{"compound": "(010) monoclinic Ga2AsN surface", "space_group": "Cm", "system": "10.7 Å thick film", "method": "DFT (PBEsol)", "conduction band minimum below the vacuum level [eV]": 4.0}
{"compound": "(11-20) rhombohedral ordered Sn0.25Ge0.75 surface", "space_group": "R3m", "system": "slab thickness 8.3 Å, H-passivated", "method": "PBE+D3(BJ)", "conduction band minimum below the vacuum level [eV]": 3.5}
{"compound": "CuPt-ordered Ga2PAs", "space_group": "R3m", "system": "(11-20) surface, 4.0 Å film", "method": "DFT (PBE)", "conduction band minimum below the vacuum level [eV]": 3.6}
{"compound": "(10-11) rhombohedral KSbO3 surface", "space_group": "R-3", "system": "9.1 Å thick film", "method": "DFT (PBEsol)", "conduction band minimum below the vacuum level [eV]": 2.2}
{"compound": "(100) orthorhombic ordered Si0.5Ge0.5 surface", "space_group": "Pmma", "system": "slab thickness 5.9 Å, H-passivated", "method": "DFT (PBE)", "conduction band minimum below the vacuum level [eV]": 3.2}
{"compound": "(001) orthorhombic titanium oxide TiO2 surface", "space_group": "Pnma", "system": "4.5 Å thick film", "method": "DFT (r2SCAN)", "conduction band minimum below the vacuum level [eV]": 4.1, "measured": "TiO2 (rutile, P42/mnm): electron affinity 4 eV"}
{"compound": "2H-SnS2", "system": "2D sheet, 4L", "method": "PBE+D3(BJ)", "conduction band minimum below the vacuum level [eV]": 5.2, "measured": "SnS2 (P-3m1): electron affinity 4.24 eV"}
{"compound": "(110) monoclinic ordered PbSn2Se1.5Te1.5 surface", "space_group": "P2/m", "system": "11.3 Å thick film", "method": "DFT (r2SCAN)", "conduction band minimum below the vacuum level [eV]": 4.2}
{"compound": "monoclinic zirconium tin sulfide ZrSnS4", "space_group": "P2/m", "system": "2D sheet, 2L", "method": "DFT (PBEsol)", "conduction band minimum below the vacuum level [eV]": 6.4}
{"compound": "BaCl2", "system": "(10-10) film, about 14 Å thick, with I for the outermost Cl", "method": "PBE+D3(BJ)", "conduction band minimum below the vacuum level [eV]": 2.8}
{"compound": "(100) tetragonal Hg2MgSeTe2 surface", "space_group": "I-4m2", "system": "9.2 Å thick film", "method": "rSCAN", "conduction band minimum below the vacuum level [eV]": 4.5}
{"compound": "Sc3In2N5", "space_group": "C2/m", "system": "(110) surface, 9.1 Å film", "method": "WC", "conduction band minimum below the vacuum level [eV]": 3.0}